ωB97X-D3(BJ) predicts that the intermediate complex on the reactant side of the transition state for the gas-phase insertion MoOCl$_4$ + SiHCl → MoO(SiHCl$_2$)Cl$_3$ (singlet) has a d(Mo–Cl) for the bond broken by the reaction of 2.51 Å, a MBO(Mo–Cl) for the bond broken during the reaction of 0.59, a r(Mo–Si) for the bond made in the reaction of 3.15 Å, a Mo-Si MBO (bond formed on reaction) of 0.29, a r(Si–Cl) for the bond made in the reaction of 2.20 Å and a Si-Cl MBO (bond formed on reaction) of 0.80.
ωB97X-D3(BJ) predicts that MoHCl$_3$ + AlH$_3$ → MoH$_2$Cl$_2$ + AlH$_2$Cl (gas-phase ligand exchange) has a R_Mo–Cl (reacting bond in reactant 1) of 2.22 Å, a Mayer bond order (MBO) of the reactive Mo–Cl bond in the first reactant of 1.10, a q$_{Hirshfeld}$(Mo) in the first reactant of 0.57 e, an internuclear distance of the reacting Al–H bond in the second reactant of 1.59 Å, a Mayer bond order of the second reactant's reacting aluminum–hydrogen bond of 0.95 and a Hirshfeld charge at the Al center of the second reactant of 0.49 e.